Calculated properties

Calculations on a Cl atom (bonded to Ga; accepting an H bond from O; one of 3 alike) of intact adsorbed GaCl3 on SiO2(101) (α-cristobalite, single SiOH: 4.9 nm⁻²) (surface concentration Γ = 0.61 nm⁻²) with PBEsol ΔSCF on r2SCAN+rVV10 geometries (remark: its lab check passed, but had no case like this) yield a BE(Cl 2p3/2) relative to E_vac of the surface prior to adsorption (single-line experimental calibration) of 205.06 eV.

With PBEsol ΔSCF on r2SCAN+rVV10 geometries, we obtain for a Cl atom (bonded to Si) of intact adsorbed SiMe2Cl2 on clean Si(100)-p(2×2) with buckled dimers (surface concentration Γ = 0.85 nm⁻²) (remark: its lab check passed, but had no case like this; at best metastable, as a reacted form is lower) a BE(Cl 2p3/2) relative to E_vac of the surface prior to adsorption (single-line experimental calibration) of 205.61 eV.